Simulation summary

## C10H6N2O4S (P-1)
r2SCAN+rVV10 results
sulfur electric field gradient (V_zz): -18.6 ×10²¹ V/m²
quadrupole asymmetry parameter for sulfur: 0.93
abs(C_Q) for S: 31.3 MHz
highest ν_NQR(S): 17.7 MHz

## francium lead chloride FrPb2Cl5 (I4/mcm)
r2SCAN+rVV10 results
francium electric field gradient (V_zz): -0.81 ×10²¹ V/m²
quadrupole asymmetry parameter for francium: 0.00
lead electric field gradient (V_zz): 14.5 ×10²¹ V/m²
quadrupole asymmetry parameter for lead: 0.92

## magnesium titanium sulfide MgTi5S10 (P-1)
r2SCAN results
magnesium electric field gradient (V_zz): -0.65 ×10²¹ V/m²
quadrupole asymmetry parameter for magnesium: 0.16
abs(C_Q) for Mg: 3.13 MHz
highest ν_NQR(Mg): 0.933 MHz

## Al4GeS4 (Pa-3)
r2SCAN results
germanium electric field gradient (V_zz): -1.25 ×10²¹ V/m²
quadrupole asymmetry parameter for germanium: 0.00
abs(C_Q) for Ge: 5.92 MHz
highest ν_NQR(Ge): 0.986 MHz

## thallium neptunium oxide Tl2NpO4 (I4/mmm)
r2SCAN+U results
thallium electric field gradient (V_zz): -3.56 ×10²¹ V/m²
quadrupole asymmetry parameter for thallium: 0.00

## Y4PdAu3 intermetallic (Pmm2)
r2SCAN results
palladium electric field gradient (V_zz): -6.23 ×10²¹ V/m²
quadrupole asymmetry parameter for palladium: 0.24
abs(C_Q) for Pd: 99.5 MHz
highest ν_NQR(Pd): 29.5 MHz

## barium strontium telluride BaSr5Te6 (C2/m)
r2SCAN+rVV10 results
barium electric field gradient (V_zz): 0.22 ×10²¹ V/m²
quadrupole asymmetry parameter for barium: 0.61
abs(C_Q) for Ba: 1.28 MHz
highest ν_NQR(Ba): 0.680 MHz

## Sc4NCl5 (C2/m)
r2SCAN results
nitrogen electric field gradient (V_zz): -1.42 ×10²¹ V/m²
quadrupole asymmetry parameter for nitrogen: 0.15
abs(C_Q) for N: 0.701 MHz
highest ν_NQR(N): 0.552 MHz

## Sc2RuAg2 intermetallic (I4/mmm)
r2SCAN results
scandium electric field gradient (V_zz): 1.74 ×10²¹ V/m²
quadrupole asymmetry parameter for scandium: 0.00
abs(C_Q) for Sc: 9.26 MHz
highest ν_NQR(Sc): 1.98 MHz
ruthenium electric field gradient (V_zz): 1.65 ×10²¹ V/m²
quadrupole asymmetry parameter for ruthenium: 0.00

## YbMgSn intermetallic (P-62m)
r2SCAN results
magnesium electric field gradient (V_zz): 0.52 ×10²¹ V/m²
quadrupole asymmetry parameter for magnesium: 0.73
abs(C_Q) for Mg: 2.52 MHz
highest ν_NQR(Mg): 0.699 MHz

## Sc3Sn intermetallic (Pmmn)
r2SCAN results
tin electric field gradient (V_zz): 4.59 ×10²¹ V/m²
quadrupole asymmetry parameter for tin: 0.59

## C12H14Cl2N4Pd2 (P21/c)
r2SCAN+rVV10 results
chlorine electric field gradient (V_zz): 9.79 ×10²¹ V/m²
quadrupole asymmetry parameter for chlorine: 0.34
abs(C_Q) for Cl: 19.3 MHz
highest ν_NQR(Cl): 9.86 MHz

## SrY2Si3O10 (P-1)
r2SCAN results
strontium electric field gradient (V_zz): -7.41 ×10²¹ V/m²
quadrupole asymmetry parameter for strontium: 0.57
abs(C_Q) for Sr: 54.6 MHz
highest ν_NQR(Sr): 8.86 MHz

## barium silver plutonium oxide Ba2AgPuO6 (I4/m)
r2SCAN+U results
silver electric field gradient (V_zz): 0.72 ×10²¹ V/m²
quadrupole asymmetry parameter for silver: 0.07
barium electric field gradient (V_zz): -10.2 ×10²¹ V/m²
quadrupole asymmetry parameter for barium: 0.00
abs(C_Q) for Ba: 58.0 MHz
highest ν_NQR(Ba): 29.0 MHz

## sodium silver magnesium bromide NaAgMg2Br6 (C2/c)
r2SCAN+rVV10 results
magnesium electric field gradient (V_zz): -0.85 ×10²¹ V/m²
quadrupole asymmetry parameter for magnesium: 0.67
abs(C_Q) for Mg: 4.08 MHz
highest ν_NQR(Mg): 1.14 MHz

## C10H16CaCuO10 (P-1)
r2SCAN+rVV10 results
calcium electric field gradient (V_zz): -2.15 ×10²¹ V/m²
quadrupole asymmetry parameter for calcium: 0.22
abs(C_Q) for Ca: 2.13 MHz
highest ν_NQR(Ca): 0.453 MHz
copper electric field gradient (V_zz): -4.42 ×10²¹ V/m²
quadrupole asymmetry parameter for copper: 0.28

## HfZr5Al2 (Pbam)
r2SCAN results
hafnium electric field gradient (V_zz): -4.31 ×10²¹ V/m²
quadrupole asymmetry parameter for hafnium: 0.03
abs(C_Q) for Hf: 351 MHz
highest ν_NQR(Hf): 75.3 MHz
aluminum electric field gradient (V_zz): -0.11 ×10²¹ V/m²
quadrupole asymmetry parameter for aluminum: 0.17

## NaCeAgS3 (P21/m)
r2SCAN results
sodium electric field gradient (V_zz): 0.29 ×10²¹ V/m²
quadrupole asymmetry parameter for sodium: 0.06
abs(C_Q) for Na: 0.725 MHz
highest ν_NQR(Na): 0.363 MHz
silver electric field gradient (V_zz): -5.15 ×10²¹ V/m²
quadrupole asymmetry parameter for silver: 0.11

## Hf2Ni2Rh4C (I4/mmm)
r2SCAN results
hafnium electric field gradient (V_zz): -3.82 ×10²¹ V/m²
quadrupole asymmetry parameter for hafnium: 0.00
abs(C_Q) for Hf: 311 MHz
highest ν_NQR(Hf): 66.7 MHz
nickel electric field gradient (V_zz): 2.19 ×10²¹ V/m²
quadrupole asymmetry parameter for nickel: 0.00

## Ni8RuPt2 intermetallic (P-1)
r2SCAN results
ruthenium electric field gradient (V_zz): -2.44 ×10²¹ V/m²
quadrupole asymmetry parameter for ruthenium: 0.75
abs(C_Q) for Ru: 27.2 MHz
highest ν_NQR(Ru): 7.49 MHz

## C4H4BrN2NaO3 (C2/c)
r2SCAN+rVV10 results
bromine electric field gradient (V_zz): -6.44 ×10²¹ V/m²
quadrupole asymmetry parameter for bromine: 0.63
abs(C_Q) for Br: 48.1 MHz
highest ν_NQR(Br): 25.6 MHz

## C6H6CuN8O4 (P21/c)
r2SCAN+rVV10 results
copper electric field gradient (V_zz): -5.50 ×10²¹ V/m²
quadrupole asymmetry parameter for copper: 0.52
abs(C_Q) for Cu: 29.3 MHz
highest ν_NQR(Cu): 15.3 MHz

## Rb2AgScI6 (Fm-3m)
r2SCAN+rVV10 results
rubidium electric field gradient (V_zz): 0.00 ×10²¹ V/m²
silver electric field gradient (V_zz): 0.00 ×10²¹ V/m²
scandium electric field gradient (V_zz): 0.00 ×10²¹ V/m²
iodine electric field gradient (V_zz): 27.3 ×10²¹ V/m²
quadrupole asymmetry parameter for iodine: 0.00
abs(C_Q) for I: 454 MHz

## MgSbAsO6 (P-31c)
r2SCAN results
oxygen electric field gradient (V_zz): -11.9 ×10²¹ V/m²
quadrupole asymmetry parameter for oxygen: 0.61
abs(C_Q) for O: 7.38 MHz
highest ν_NQR(O): 2.08 MHz

## barium yttrium silver oxide BaYAgO3 (P21/m)
r2SCAN results
silver electric field gradient (V_zz): -21.4 ×10²¹ V/m²
quadrupole asymmetry parameter for silver: 0.05
barium electric field gradient (V_zz): -25.8 ×10²¹ V/m²
quadrupole asymmetry parameter for barium: 0.77
abs(C_Q) for Ba: 147 MHz
highest ν_NQR(Ba): 80.5 MHz

## LiSrBi (Pnma)
r2SCAN+rVV10 results
lithium electric field gradient (V_zz): 0.04 ×10²¹ V/m²
quadrupole asymmetry parameter for lithium: 0.57
abs(C_Q) for Li: 0.038 MHz
highest ν_NQR(Li): 0.020 MHz
strontium electric field gradient (V_zz): 1.71 ×10²¹ V/m²
quadrupole asymmetry parameter for strontium: 0.29

## Tl2Co(SeO4)2·6H2O (P21/c)
r2SCAN+U results
selenium electric field gradient (V_zz): -1.77 ×10²¹ V/m²
quadrupole asymmetry parameter for selenium: 0.53

## PbAcInCl6 (P42nm)
r2SCAN+rVV10 results
actinium electric field gradient (V_zz): 11.9 ×10²¹ V/m²
quadrupole asymmetry parameter for actinium: 0.78

## La4Sb2O (P21/m)
r2SCAN+rVV10 results
oxygen electric field gradient (V_zz): 0.68 ×10²¹ V/m²
quadrupole asymmetry parameter for oxygen: 0.36
abs(C_Q) for O: 0.421 MHz
highest ν_NQR(O): 0.123 MHz

## La3CoZn (C2/m)
r2SCAN results
cobalt electric field gradient (V_zz): -9.33 ×10²¹ V/m²
quadrupole asymmetry parameter for cobalt: 0.40
abs(C_Q) for Co: 94.8 MHz
highest ν_NQR(Co): 20.0 MHz
zinc electric field gradient (V_zz): 2.25 ×10²¹ V/m²
quadrupole asymmetry parameter for zinc: 0.28

## C20H14I2N4O2 (P-1)
r2SCAN+rVV10 results
oxygen electric field gradient (V_zz): -13.9 ×10²¹ V/m²
quadrupole asymmetry parameter for oxygen: 0.40
abs(C_Q) for O: 8.58 MHz
highest ν_NQR(O): 2.50 MHz
iodine electric field gradient (V_zz): 135 ×10²¹ V/m²
quadrupole asymmetry parameter for iodine: 0.04

## Sr2NiPdO5 (Cmc21)
r2SCAN+U results
nickel electric field gradient (V_zz): 7.99 ×10²¹ V/m²
quadrupole asymmetry parameter for nickel: 0.37
abs(C_Q) for Ni: 31.3 MHz
highest ν_NQR(Ni): 16.0 MHz